{"formula": "KLi₃I₄", "sg": "No. 221", "xc": "DFT (PBE)", "remark": "doubtful: the cell and its end members may not have kept one structure", "energy of mixing from KI and LiI in the Fm-3m structure [meV/atom]": 97.47}
{"formula": "K3LiI4", "sg": "Pm-3m", "xc": "DFT (PBE)", "remark": "doubtful: the cell and its end members may not have kept one structure", "energy of mixing from KI and LiI in the Fm-3m structure [meV/atom]": 65.54}